Computed values

bare NiSi (010) substrate (Pnma axes, b < a, c), surface Ni atom (bonded to 4 Si, and to I of the adsorbate; 0.1 Å above the adsorbate-free surface's top heavy atom; one of 2 alike) beside intact adsorbed SiI4, adsorption density 0.89 nm⁻² / r²SCAN ΔSCF on r²SCAN+rVV10 geometries (remark: its lab check passed, but had no case like this; the thin slab distorts; the surface is metastable, as it has a lower form; partly dissociated, with a bond stretched by over 18%; at best metastable, as a reacted form is lower) / binding energy offset of the nickel 2p3/2 photoemission peak from the substrate's own peak -0.75 eV / initial-state Ni 2p3/2 chemical shift referenced to the substrate signal -0.75 eV / Ni 2p3/2 XPS shift due to final-state effects, measured from the substrate's own peak 0.00 eV
a-In–Ga–Zn–O with cation ratio In:Ga:Zn = 1:2:1, Zn atom (bonded to 5 O; to 4 O without the defect; 3.97 Å from the defect) at an O vacancy with one H 2.4 Å away (charge -1; as H on metal; the missing O was bonded to 3 Ga; the metals nearest to the vacant site are Ga at 1.4 Å, Zn at 2.0 Å, Ga at 2.3 Å, Zn at 3.0 Å and Ga at 3.2 Å) / LAK on r²SCAN geometries (remark: such values missed their lab check; a learned potential made the glass; metals trap two of the electrons, and in HSE06 such forms are almost never as stable as charge +1; the sign means little, as η is near 1) / ⁶⁷Zn quadrupole coupling C_Q (eQV_zz/h) 32.8 MHz
bilayer of H-WSTe (Te-W-S from the bottom) on H-WSTe (S-W-Te from the bottom) sliding from AbA BcB to AbA CaC stacking, site order: bottom to top, uppercase = anion / LDA (remark: not checked against measurements) / monolayer 2D elastic constant C11 129.4 N/m / monolayer 2D elastic constant C12 21.4 N/m
non-crystalline In-Zn oxide of metal composition In:Zn = 2:1, O atom (bonded to 3 In and 1 Zn at 1.91 to 2.46 Å), no defects, quench #6 / r²SCAN with semicore states (remark: such values missed their lab check; a learned potential made the glass) / ¹⁷O C_Q 3.39 MHz
near-interface O interstitial at SiO2 on GaN(1-100), in a-SiO2, 0.7 Å from interface 1, bonded to 2 Ga + 1 Si for q = +2 and 1 Ga + 1 Si for q = -2 / HISS (remark: one site in one model; includes a wider rearrangement of the stack; the defect moves or rebonds away from this site; the same calculation in HSE06 missed its lab check) / +2/+1 CTL relative to the GaN VBM 1.36 eV / +1/0 CTL relative to the GaN VBM 1.33 eV
aqueous oxidation of the Si-Sb bond of SiF3-SbH2 (a cluster model of antimony-doped silicon) by peracetic acid, multistep oxidation in 1 M etchant with 3 extra explicit solvent waters / PBE0-D3(BJ)/SMD//B3LYP-D4 (remark: this method missed its lab check) / free energy of the pre-reaction complex with respect to the isolated reactants at 25 °C 31.0 kJ mol⁻¹ / free energy of TS1 (Si–O formation with H transfer) relative to the isolated reactants at 25 °C 42.1 kJ mol⁻¹ / Gibbs free energy of the intermediate (adduct) relative to the separated reactants at 25 °C 27.1 kJ mol⁻¹ / Gibbs energy of the second transition state relative to the separated reactants (Si-O forms, Sb-O forms, Si-Sb breaks, O-O breaks and H transfer, 25 °C) 34.8 kJ/mol / relative free energy of the product complex (PC) at 25 °C, with the sum of the isolated reactants set to zero -394.1 kJ mol⁻¹
the aqueous cleavage of the Si-O bond of Si(CH3)(OH)2-OSiH3 (a cluster model of a low-k organosilicate) by water (helped by acetic acid), 3 further explicit waters, etchant at 1 mol/L, associative path / ωB97M-V/SMD//B3LYP-D4 (remark: this method missed its lab check; in ωB97M-V/SMD it lies below a neighboring minimum, so is no barrier from that side) / free energy of the Si–O bond-forming transition state TS1 relative to the isolated reactants at 25 °C 66.4 kJ mol⁻¹
c-BN, interstitial sulfur diffusion, path: the lowest for long-range travel, charge +2 / HSE06 (remark: a change of spin could lower the barrier; not checked against measurements) / diffusion energy barrier 4.94 eV
C2H2* → CHC* + H* on Ir(100) / harmonic transition-state theory on RPBE//rev-vdW-DF2 / log10 kf(200 °C) in s⁻¹ 4.1 / log10 kf(300 °C) in s⁻¹ 5.7 / log10 kf(400 °C) in s⁻¹ 6.9 / log10 of the site-normalized backward rate constant in s⁻¹ at unit coverages, 300 °C 6.6 / reactive sticking coefficient at 300 °C (log10) 0.0
non-crystalline In-Ga oxide of metal composition In:Ga = 3:1, In atom (with a share of the trapped electrons; neighbours O at 2.12, 2.14, 2.17, 2.23 and 2.24 Å; nearest metal In at 2.95 Å; 2.17 Å from the defect) at an O vacancy with one H 2.6 Å away (charge -1; as H on metal; the missing O was bonded to 3 In; the metals nearest to the vacant site are In at 1.6 Å, In at 2.2 Å, In at 2.5 Å, In at 2.8 Å and Ga at 3.0 Å) / r2SCAN (remark: not checked against measurements; a learned potential made the glass; it may ionize in a larger cell; metals trap two of the electrons, and in HSE06 such forms are almost never as stable as charge +1; without the cell's charged background, about 0.2 eV higher per unit of positive charge; with the core hole its sign may differ) / initial-state In 1s core-level binding energy shift relative to the In average in the defect-free film -0.03 eV / initial-state chemical shift of the In 1s XPS binding energy from the same atom's defect-free value 0.29 eV
β-Si3N4 (space group P6_3/m), substitutional hafnium impurity at the silicon site next to a substitutional carbon impurity at the silicon site, charge 0, atom: Hf with 5 N at 2.00 to 2.37 Å, part of the defect / r²SCAN ΔSCF (remark: such values missed their lab check, which had only other elements; the frozen core may make Hf's shifts 10 to 20% too large) / Hf 4f BE shift referenced to the hafnium-on-silicon defect with charge 0 0.32 eV / Hf 4f initial-state CLS vs. Hf_Si (q = 0) 0.39 eV / final-state component of the Hf 4f CLS (vs. Hf_Si with q = 0) -0.07 eV
Si (space group Fd-3m), interstitial Zn in the core of the full 60° dislocation, Burgers vector 1/2⟨110⟩, line along ⟨110⟩, glide plane (111), core structure: glide set, with a 5/7 ring and its core atoms paired along the line, one defect per 15.4 Å of line / HSE06 on r²SCAN geometries (remark: the same calculation in r2SCAN missed its lab check) / dislocation binding energy for a Fermi level 0.23 eV above the valence band maximum, positive if attractive 1.11 eV / dislocation binding energy for a Fermi level 0.73 eV above the valence band maximum, positive if attractive 1.72 eV
diamond (C), carbon vacancy next to aluminum at a substitutional site, charge 0, spin 1/2, about Cs symmetry, nucleus: C with 4 C at 1.54 to 1.56 Å, 2.46 Å from the atom with the most spin / r²SCAN on HSE06 geometries (remark: in a test radical the isotropic part was over 25% off the all-electron value) / isotropic ¹³C hyperfine coupling constant 13.5 MHz / axial component b of the carbon-13 hyperfine tensor (A∥ = a + 2b) 2.86 MHz
wurtzite AlN, substitutional titanium impurity at the aluminum site next to a substitutional magnesium impurity at the aluminum site, lowest-energy configuration for each charge state / DD-r²SCAN (remark: not checked against measurements) / lowest eigenvalue of the elastic dipole tensor in charge state +1, with the Fermi level at the VBM (positive for lattice expansion) 10.7 eV / intermediate principal value of the elastic dipole tensor (positive = expansive) for charge state +1, Fermi level at the VBM 11.3 eV / largest principal value of the elastic dipole tensor in charge state +1 with the Fermi level at the VBM (positive for lattice expansion) 11.4 eV
amorphous Ga-Zn oxide (Ga:Zn = 5:1), Ga atom (bonded to 4 O; to 5 O without the defect; 2.42 Å from the defect) at an O vacancy (charge +2; the missing O was bonded to 3 Ga; nearest metals Ga at 1.8 Å, Ga at 2.4 Å, Ga at 2.6 Å, Ga at 2.9 Å and Ga at 3.3 Å) / r2SCAN (remark: such values missed their lab check; a learned potential made the glass; includes a lasting rearrangement of the glass) / ⁷¹Ga quadrupole coupling C_Q (eQV_zz/h) -23.1 MHz / electric field gradient asymmetry parameter 0.86
reaction of H3O⁺(aq) with the InSb model cluster In(OH)2(H2O)-SbH2 that hydrolyzes the In–Sb bond, with 3 extra water molecules treated explicitly, 1 mol L⁻¹ etchant, via hydrolysis / ωB97M-V/SMD//B3LYP-D4 (remark: this method missed its lab check; the change with temperature is unreliable; the metal has fewer neighbors than in many solids, so may react far more easily than its film; the metal may hold too few waters; ωB97M-V's barriers on metals are below measured ones) / log10 of the per-bond transition state theory rate in s⁻¹ at 80 °C in 1 M etchant -7.3 / Gibbs free energy barrier at 160 °C (largest rise from the reactants or any preceding minimum) 140.1 kJ mol⁻¹ / log10 of the per-bond transition state theory rate in s⁻¹ at 160 °C in 1 M etchant -3.9